Simulation summary

Crystal  Case  Functional  Remark  Result
As dangling bond (backed by two Ga and one As) with added OH near the interface of Al2O3 on As-terminated GaAs(001)  in the GaAs layer, 1.2 Å from its lower arsenic-terminated (001) boundary with Al2O3 (interface 2)  TASK  one site in one model; shallow levels aren't counted; a lower structure may be missing; the passivant doesn't stay bonded at the defect; the defect moves or rebonds away from this site; its depth differs with its charge  stable charge across the gap of GaAs -2 e
amorphous Ga-Zn oxide (Ga:Zn = 1:5)  Zn atom (bonded to 4 O at 1.93 to 2.12 Å) (the lower in coupling of 2 such), defect-free, quenched sample 5  LAK on r2SCAN geometries  such values missed their lab check; a learned potential made the glass  quadrupole coupling C_Q of ⁶⁷Zn -21.9 MHz
zinc-blende ZnS  Sn substituting for Zn, lowest-energy configuration for each charge state  DD-r2SCAN  not checked against measurements  relaxation volume (charge 0) 22.0 Å³; slope of the formation energy with tensile biaxial strain in the (001) plane (charge 0) -88 meV/%; slope of the formation energy with tensile strain under uniaxial stress along [110] (charge 0) -45 meV/%
reaction Cu(P(CH3)3)(acac)* → Cu(CH3C(O)CHC(CH2)O)(P(CH3)3)* + H* on Al-terminated θ-CuAl2(001) precovered with 2.7 CH3CH(CH2)CH3 per nm²  1.83 nm² cell, acac: acetylacetonate  harmonic transition-state theory on rev-vdW-DF2  this method missed its lab check on clean surfaces' barriers; the surface itself rearranges; the layer rearranges into a higher form than its reference, and a lower one may exist; the search may have missed a lower arrangement of the layer; may be too fast, as any rise to the separated fragments isn't counted  log10 of the reaction probability per collision from the gas (300 °C, if the layer doesn't block it) 0.0
reactant complex of the gas-phase protolysis Ir(acac)(cod) + (CH3)3CNH2 → Ir((CH3)3CNH)(cod) + Hacac  singlet; Hacac: acetylacetone (enol), acac: acetylacetonate, cod: 1,5-cyclooctadiene  ωB97X-D3(BJ)  -  entropy at 298 K and 1 bar relative to the separated reactants -187.3 J/(mol K); total Hirshfeld charge on the first reactant's atoms -0.19 e
interstitial O near the interface of amorphous Al2O3 on amorphous InGaZn4O7  0.3 Å into the amorphous Al2O3 from interface 2, bonded to 3 Al at charge 0, bonded to 3 Al at charge -2, Fermi level at the VBM of amorphous InGaZn4O7, against O2 molecules  HISS  one site in one model; the defect moves or rebonds away from this site; not converged with the cell's size; not checked against measurements  formation energy (charge -1) 3.10 eV; formation energy (charge -2) 5.02 eV
Ge(100)-(2×1), with one H on each dimer atom  etch step (*Ge)2(*GeH)Ge(NH2) + HCl(g) → (*Ge)2GeCl(NH2) + *GeH2 (HCl breaking the Ge-Ge dimer bond), 1.28 nm² cell  transition-state theory on r2SCAN+rVV10  this method missed its lab check on barriers; a higher saddle may lie on the way  log10 of the rate of crossing the barrier in s⁻¹ (from the gas at 1 Torr, per free site, 250 °C) -4.5; log10 of the rate of crossing the barrier in s⁻¹ (from the gas at 1 Torr, per free site, 600 °C) -1.5
non-crystalline GeSe2  one CO molecule, at the migration bottleneck of one glass model, centred 2.36 Å from the nearest atom before gas insertion, tightest contact 3.06 Å from guest O to host Se  transition-state theory on r2SCAN+rVV10  not checked against measurements; a learned potential made the glass; one of the path's saddles is unconfirmed, so the barrier may be too low; uncertain by an order of magnitude or more; a real film may be far more permeable  log10 of the permeability in mol/(m s Pa) (that cell's, dilute gas, 25 °C) -24.3; log10 of the permeability in mol/(m s Pa) (that cell's, dilute gas, 200 °C) -20.8; log10 of the permeability in mol/(m s Pa) (that cell's, dilute gas, 400 °C) -19.0
initially bare InP(110), after adsorbing 8.2 Br per nm²  reaction HBr(g) → Br(surface) + 1/2 H2(g), 1.47 nm² cell  HSE06//r2SCAN+rVV10  r2SCAN+rVV10 missed its lab check on metals; a rebuilt layer, which a real surface needn't reach  mean reaction energy (from zero up to this coverage) -0.71 eV
α-cristobalite SiO2(101) with 4.9 single silanols per nm²  band of the C-C stretch of CH3 bonded to C (mixed with the C-C stretch of CH2 bonded to C and Si; one mode per cell) at the reacting site after the step O-H* + Si(nPr)(OMe)3 → O-Si(nPr)(OMe)2* + MeOH, 1.6 nm² cell  DFT (PBEsol)  such values missed their lab check in r2SCAN+rVV10; the product may have lower forms  harmonic wavenumber 1071 cm-1
free-standing (110) film of 10 cation layers cut from zinc blende (F-43m) GaN  hkl for a 4.5 × 4.5 × 4.5 Å cell, 2×2 in-plane cell, +3 HF per face per 57 Å²  r2SCAN+rVV10  not checked against measurements  mean bond length of F bound to 1 cation (at the surface) 1.79 Å; mean Bader charge of F bound to 1 cation (at the surface) -0.75 e; mean bond length of N bound to 3 cations (at the surface) 1.86 Å; mean Bader charge of N bound to 3 cations (at the surface) -1.49 e; mean bond length of NH bound to 3 cations (at the surface) 1.94 Å; mean Bader charge of NH bound to 3 cations (at the surface) -1.03 e
zircon-type hafnium silicate  P substituting for Si paired with P substituting for Si, charge -1, spin 1/2, about C1 symmetry, nucleus: P with 4 O at 1.68 to 1.74 Å and 1 P at 2.23 Å, part of the defect and with the most spin  hybrid DFT (HSE06)  this charge is never the stable one; the isotropic part lacks core polarization  principal ³¹P hyperfine value (smallest in size) 2687 MHz; principal ³¹P hyperfine value (middle in size) 2692 MHz; principal ³¹P hyperfine value (largest in size) 3070 MHz